Calculations on the reaction Ru(CH2CHCH2)2(cod)* → Ru(CH2CHCH2)2* + cod* on Ru(0001) precovered with 7.5 O per nm² (1.59 nm² cell, cod: 1,5-cyclooctadiene) with r2SCAN+rVV10//rev-vdW-DF2 (remark: the same calculation in rev-vdW-DF2 missed its lab check on clean surfaces' barriers) yield an intrinsic activation energy of the surface step, from the adsorbed reactant of 1.63 eV and an ETS relative to the gas-phase reactant of -0.27 eV.